Calculated properties

Nb8In7NaF48 in R-3 was studied in HSE06, where its computed electronic band gap equals 3.75 eV.
NiBi12O20 in I23 was studied in r2SCAN (remark: the magnetic order is undecided), where its max. atomic moment equals 1.96 μB, its saturation magnetisation μ_0M_s equals 0.09 T, its magnitude of the spin polarisation of the Fermi-level density of states equals 100 % and its energy of the lowest non-ferromagnetic order relative to the ferromagnetic state equals 2 meV per magnetic atom.
Within r2SCAN, a neutral N-site vacancy (V_{N}) in Zr3MgN in Cmcm (nitrogen-rich environment) is found to have a formation enthalpy of 4.82 eV.
The (110) surface of Rb2CdSiSe4 in I-42m was studied in r2SCAN, where its surface energy equals 0.19 J/m².
Within r2SCAN, PdSc4Te in Pnma is found to have a volumetric mass density of 5.23 g/cc, an energy relative to the most stable decomposition products of 18 meV atom⁻¹, a cohesive energy per atom of 4.52 eV atom⁻¹ and a D(E_F) of 0.76 per eV per atom.
Within r2SCAN, an eta-Hf3N2(01-15) slab (remark: on (01−15), next to Hf) is found to have a dissociation barrier of adsorbed H2O (r2SCAN) of 0.20 eV, an E_ads(dissociated H2O, adjacent fragments, r2SCAN) of -3.99 eV and a DFT-r2SCAN transition-state energy for bond cleavage in H2O of -0.67 eV.
TaN2 (tantalum dinitride) in Pcca was studied in r2SCAN, where its V/N equals 9.9 Å^3/atom.
Within r2SCAN, Pd3Sc5 in P63/mcm is found to have a volumetric mass density of 5.75 g/cc, an energy relative to the most stable decomposition products of 35 meV atom⁻¹, a cohesive energy per atom of 4.74 eV atom⁻¹ and a D(E_F) of 0.86 per eV per atom.
SnHf3C2 MAX phase was studied in r2SCAN, where its volumetric mass density equals 11.94 g/cc, its energy relative to the most stable decomposition products equals -16 meV atom⁻¹, its cohesive energy per atom equals 7.21 eV atom⁻¹ and its D(E_F) equals 0.26 per eV per atom. Experiment gives it a density of 12.3 g/cm³ (theoretical density from lattice parameters).
An isolated S solute atom in rock-salt titanium carbide in Fm-3m was studied in r2SCAN, where its solution energy of S on the C site equals -1.48 eV, its heat of solution of sulfur on the carbon sublattice at the solubility limit equals 1.25 eV and its volume change per S atom substituting for C equals 9.4 Å3.
Within r2SCAN+rVV10, BiScSr in I4/mmm is found to have a volumetric mass density of 6.02 g/cc, a cohesive energy per atom of 3.73 eV atom⁻¹ and a D(E_F) of 0.658 per eV per atom.
PdNbSi in Pnma was studied in r2SCAN, where its modulus of rigidity (G) equals 89 GPa and its Young's modulus E equals 234 GPa.